Simulation summary

r2SCAN ΔSCF on r2SCAN+rVV10 geometries run on bare Mo(110) surface, Si atom (in ClH2Si; bonded to 2 H and Cl, and to 3 Mo of the surface) of the adsorbed product of the step SiH2Cl2 → SiH2Cl* + Cl*, areal coverage of 0.89 per square nanometer (remark: not checked against measurements; the product may have lower forms) finished: core-level Si 2p3/2 binding-energy shift (relative to Si bonded to 2 H and 2 Cl in gaseous SiH2Cl2, after adding the adsorbate-free surface's work function) = -3.86 eV, initial-state part of the Si 2p3/2 shift (relative to Si bonded to 2 H and 2 Cl in gaseous SiH2Cl2, after adding the adsorbate-free surface's work function) = -0.34 eV, final-state (screening) part of the Si 2p3/2 shift (relative to Si bonded to 2 H and 2 Cl in gaseous SiH2Cl2, after adding the adsorbate-free surface's work function) = -3.52 eV
HSE06 ΔSCF on r2SCAN+rVV10 geometries run on α-cristobalite SiO2(101) surface with 2.4 OSi(CH3)3 and 2.4 OH groups per nm², Si atom (in C3H9Si; bonded to 3 C, and to O of the surface) of the adsorbed product of the step O-H* + SiMe3(NMe2) → O-SiMe3* + HNMe2, areal coverage of 0.61 per square nanometer (remark: not checked against measurements; one of several forms of this termination; the product may have lower forms) finished: core-level Si 2p3/2 binding-energy shift (relative to Si bonded to N and 3 C in gaseous SiMe3(NMe2)) = -0.19 eV
PBEsol ΔSCF on r2SCAN+rVV10 geometries run on bare Ir(111) surface, Si atom (in SiH; bonded to H, and to 3 Ir of the surface) of reacted SiH3 (split into SiH (on Ir) and 2 × H (on Ir)), areal coverage of 0.98 per square nanometer (remark: not checked against measurements; other products may be lower) finished: core-level Si 2p3/2 binding-energy shift (relative to Si bonded to 4 H in gaseous SiH4, after adding the adsorbate-free surface's work function) = -1.59 eV
r2SCAN ΔSCF on r2SCAN+rVV10 geometries run on bare Cu(100), Si atom (in C3H9Si; bonded to 3 C, and to 2 Cu of the surface) of the adsorbed product of the step SiMe3(NMe2) → SiMe3* + NMe2*, coverage 0.99 per nm² (remark: not checked against measurements; the product may have lower forms) finished: core-level Si 2p3/2 binding-energy shift (relative to Si bonded to N and 3 C in gaseous SiMe3(NMe2), after adding the adsorbate-free surface's work function) = -1.67 eV, initial-state part of the Si 2p3/2 shift (relative to Si bonded to N and 3 C in gaseous SiMe3(NMe2), after adding the adsorbate-free surface's work function) = 1.13 eV, final-state (screening) part of the Si 2p3/2 shift (relative to Si bonded to N and 3 C in gaseous SiMe3(NMe2), after adding the adsorbate-free surface's work function) = -2.80 eV
HSE06 ΔSCF on r2SCAN+rVV10 geometries run on bare monoclinic HfO2(-111), Si atom (in C4H12NSi; bonded to 2 H and N, and to O of the surface) of reacted SiH2(NHtBu)2 (split into C4H12NSi (on Hf and O) and C4H10N (on Hf)), coverage 0.76 per nm² (remark: not checked against measurements; other products may be lower) finished: core-level Si 2p3/2 binding-energy shift (relative to Si bonded to 2 H and 2 N in gaseous SiH2(NHtBu)2) = 0.91 eV
HSE06 ΔSCF on r2SCAN+rVV10 geometries run on F/a-Al2O3 at 7.2 F atoms nm⁻², Si atom (bonded to N and 3 C) of intact adsorbed SiMe3(NMe2), areal coverage of 0.90 per square nanometer (remark: not checked against measurements; one small patch, and a learned potential made the glass; the surface is metastable, as it has a lower form; a bond of the surface opens) finished: core-level Si 2p3/2 binding-energy shift (relative to Si bonded to N and 3 C in gaseous SiMe3(NMe2)) = 1.52 eV
HSE06 ΔSCF on r2SCAN+rVV10 geometries run on MgO(100) (clean surface), Si atom (bonded to 4 F, and to O of the surface) of intact adsorbed SiF4, areal coverage of 0.71 per square nanometer (remark: not checked against measurements) finished: core-level Si 2p3/2 binding-energy shift (relative to Si bonded to 4 F in gaseous SiF4) = -3.09 eV
HSE06 ΔSCF on r2SCAN+rVV10 geometries run on Si0.5Ge0.5(100), with OH on each dimer's Si and H on its Ge, on alternate sides of the row, Si atom (in C3H9Si; bonded to 3 C, and to O of the surface) of the adsorbed product of the step O-H* + SiMe3(NMe2) → O-SiMe3* + HNMe2, coverage 0.82 per nm² (remark: not checked against measurements; one random arrangement of the alloy; the product may have lower forms) finished: core-level Si 2p3/2 binding-energy shift (relative to Si bonded to N and 3 C in gaseous SiMe3(NMe2)) = -0.35 eV
HSE06 ΔSCF on r2SCAN+rVV10 geometries run on amorphous InGaZnO4 surface at a coverage of 6.9 OH per nm², Si atom (bonded to 3 C, and to O of the surface) of intact adsorbed SiMe3Cl, areal coverage of 0.86 per square nanometer (remark: not checked against measurements; one small patch, and a learned potential made the glass; the surface is metastable, as it has a lower form; partly dissociated, with a bond stretched by over 18%; at best metastable, as a reacted form is lower) finished: core-level Si 2p3/2 binding-energy shift (relative to Si bonded to 3 C and Cl in gaseous SiMe3Cl) = -1.07 eV
HSE06 ΔSCF on r2SCAN+rVV10 geometries run on Si(100)-(2×1) with two H atoms per dimer, one at each end, Si atom (in F2Si; bonded to 2 F, and to 2 Si of the surface) of reacted SiF2 (inserted into a surface Si-Si bond), areal coverage of 0.85 per square nanometer (remark: not checked against measurements; other products may be lower) finished: core-level Si 2p3/2 binding-energy shift (relative to Si bonded to 2 F in gaseous SiF2) = -4.01 eV
r2SCAN ΔSCF on r2SCAN+rVV10 geometries run on β-Si3N4(0001) with 6.0 NH2 and 6.0 NH per nm², Si atom (in Cl5Si2; bonded to 3 Cl and Si) of the adsorbed product of the step N-H* + Si2Cl6 → N-Si(SiCl3)Cl2* + HCl (SiCl3 = trichlorosilyl), coverage 0.67 per nm² (remark: not checked against measurements; the product may have lower forms) finished: core-level Si 2p3/2 binding-energy shift (relative to Si bonded to 3 Cl and Si in gaseous Si2Cl6) = -1.76 eV, initial-state part of the Si 2p3/2 shift (relative to Si bonded to 3 Cl and Si in gaseous Si2Cl6) = -0.92 eV, final-state (screening) part of the Si 2p3/2 shift (relative to Si bonded to 3 Cl and Si in gaseous Si2Cl6) = -0.84 eV
r2SCAN ΔSCF on r2SCAN+rVV10 geometries run on bare Ru(0001) surface, Si atom (bonded to 3 C and Cl) of intact adsorbed SiMe3Cl, areal coverage of 0.99 per square nanometer (remark: not checked against measurements; at best metastable, as a reacted form is lower) finished: core-level Si 2p3/2 binding-energy shift (relative to Si bonded to 3 C and Cl in gaseous SiMe3Cl, after adding the adsorbate-free surface's work function) = -0.56 eV, initial-state part of the Si 2p3/2 shift (relative to Si bonded to 3 C and Cl in gaseous SiMe3Cl, after adding the adsorbate-free surface's work function) = 1.40 eV, final-state (screening) part of the Si 2p3/2 shift (relative to Si bonded to 3 C and Cl in gaseous SiMe3Cl, after adding the adsorbate-free surface's work function) = -1.96 eV
RPBE ΔSCF on r2SCAN+rVV10 geometries run on Si-terminated bare CoSi2(111) surface (outermost trilayer Si-Co-Si), Si atom (in H7NSi3; bonded to 2 H and N, and to Co of the surface; one of 2 alike) of reacted trisilylamine (split into H7NSi3 (on Co and Si), H (on Co) and H (on Co and Si)), areal coverage of 0.91 per square nanometer (remark: not checked against measurements; other products may be lower) finished: core-level Si 2p3/2 binding-energy shift (relative to Si bonded to 3 H and N in gaseous SiH3(NSi2H6), after adding the adsorbate-free surface's work function) = -1.66 eV
RPBE ΔSCF on r2SCAN+rVV10 geometries run on RuAl(110) (clean surface), Si atom (in C2H6FSi; bonded to F and 2 C, and to Ru of the surface) of reacted SiMe3F (split into C2H6FSi (on Ru) and CH3 (on Ru)), areal coverage of 1.00 per square nanometer (remark: not checked against measurements; other products may be lower) finished: core-level Si 2p3/2 binding-energy shift (relative to Si bonded to F and 3 C in gaseous SiMe3F, after adding the adsorbate-free surface's work function) = -2.08 eV
r2SCAN ΔSCF on r2SCAN+rVV10 geometries run on bare W(110) surface, Si atom (in H7NSi3; bonded to 2 H and N, and to 2 W of the surface; Si-N 1.83 Å, Si-surface W 2.51 to 2.70 Å) of reacted trisilylamine (split into H8NSi3 (on W) and H (on W)), areal coverage of 0.88 per square nanometer (remark: not checked against measurements; other products may be lower) finished: core-level Si 2p3/2 binding-energy shift (relative to Si bonded to 3 H and N in gaseous SiH3(NSi2H6), after adding the adsorbate-free surface's work function) = -2.14 eV, initial-state part of the Si 2p3/2 shift (relative to Si bonded to 3 H and N in gaseous SiH3(NSi2H6), after adding the adsorbate-free surface's work function) = 1.04 eV, final-state (screening) part of the Si 2p3/2 shift (relative to Si bonded to 3 H and N in gaseous SiH3(NSi2H6), after adding the adsorbate-free surface's work function) = -3.18 eV
PBEsol ΔSCF on r2SCAN+rVV10 geometries run on clean (001)-oriented C54 TiSi2 surface, Si atom (in C3H9Si; bonded to 3 C, and to Si of the surface) of reacted SiMe3Cl (split into C3H9Si (on Si and Ti) and Cl (on Ti)), areal coverage of 0.64 per square nanometer (remark: not checked against measurements; the thin slab distorts; the surface is metastable, as it has a lower form; other products may be lower) finished: core-level Si 2p3/2 binding-energy shift (relative to Si bonded to 3 C and Cl in gaseous SiMe3Cl, after adding the adsorbate-free surface's work function) = -2.94 eV
r2SCAN ΔSCF on r2SCAN+rVV10 geometries run on bare Rh(111) surface, Si atom (in CH3Cl2Si; bonded to C and 2 Cl, and to Rh of the surface) of reacted SiMeCl3 (split into CH3Cl2Si (on Rh) and Cl (on Rh)), areal coverage of 1.01 per square nanometer (remark: not checked against measurements; other products may be lower) finished: core-level Si 2p3/2 binding-energy shift (relative to Si bonded to C and 3 Cl in gaseous SiMeCl3, after adding the adsorbate-free surface's work function) = -3.13 eV, initial-state part of the Si 2p3/2 shift (relative to Si bonded to C and 3 Cl in gaseous SiMeCl3, after adding the adsorbate-free surface's work function) = -0.37 eV, final-state (screening) part of the Si 2p3/2 shift (relative to Si bonded to C and 3 Cl in gaseous SiMeCl3, after adding the adsorbate-free surface's work function) = -2.76 eV
RPBE ΔSCF on r2SCAN+rVV10 geometries run on bare, unpassivated NiSi(010) (space group No. 62, Pnma setting, b shortest), Si atom (in ClH2Si; bonded to 2 H and Cl, and to Si of the surface) of reacted SiH2Cl2 (split into ClH2Si (on Ni and Si) and Cl (on Si)), areal coverage of 0.89 per square nanometer (remark: not checked against measurements; the thin slab distorts; the surface is metastable, as it has a lower form; other products may be lower) finished: core-level Si 2p3/2 binding-energy shift (relative to Si bonded to 2 H and 2 Cl in gaseous SiH2Cl2, after adding the adsorbate-free surface's work function) = -3.48 eV
RPBE ΔSCF on r2SCAN+rVV10 geometries run on TiN(100) (clean surface), Si atom (bonded to C and 3 Cl, and to N of the surface) of intact adsorbed Si(nPr)Cl3, areal coverage of 0.86 per square nanometer (remark: not checked against measurements; at best metastable, as a reacted form is lower; a bond of the surface opens) finished: core-level Si 2p3/2 binding-energy shift (relative to Si bonded to C and 3 Cl in gaseous Si(nPr)Cl3, after adding the adsorbate-free surface's work function) = -3.74 eV